Computed values

According to HSE06, monoclinic KLa2NbO6 [C2/m] (+3% equibiaxial strain in (010), other strain components zero) has a lowest optical phonon at the zone centre (negative if imaginary) of 77.33 cm⁻¹.
According to HSE06, tetragonal AgIn3As2S2 [P-4m2] (P = 3 GPa) has a lowest optical phonon at the zone centre (negative if imaginary) of 35.65 cm⁻¹.
According to PBEsol, hexagonal Ti2TaAlC2 [P63mc] has a lowest optical phonon at the zone centre (negative if imaginary) of 61.51 cm⁻¹, a resistivity from phonons at 300 K (in the basal plane) of 25.91 μΩ cm, a resistivity from phonons at 300 K (along c) of 40.22 μΩ cm, an electron-phonon coupling constant λ of 0.247 and an electrons' mean free path at 300 K of 8.164 nm.
At the r2SCAN level, rhombohedral Al4Sb3As [R-3m] (P = 4.5 GPa) shows a lowest optical phonon at the zone centre (negative if imaginary) of 66.50 cm⁻¹.
According to r2SCAN, monoclinic barium plumbate perovskite (constrained to the SrPbO3 lattice) has a lowest optical phonon at the zone centre (negative if imaginary) of 48.64 cm⁻¹, a mean electronic relative permittivity of 4.700 and a long-wavelength refractive index (mean over directions) of 2.168.
According to HSE06, monoclinic HgN6 [C2] (constrained to the ZnN6 lattice) has a lowest optical phonon at the zone centre (negative if imaginary) of -41.77 cm⁻¹.
According to PBEsol, cubic NbPtAl [F-43m] has a lowest optical phonon at the zone centre (negative if imaginary) of 214.2 cm⁻¹, a mean lattice thermal conductivity at 300 K of 36.17 W/(m K) and a mean lattice thermal conductivity at 300 K with a single isotope of each element of 36.39 W/(m K).
According to HSE12s, cubic BaPdF6 (barium hexafluoropalladate(IV)) [Fm-3m] has a lowest optical phonon at the zone centre (negative if imaginary) of -29.60 cm⁻¹.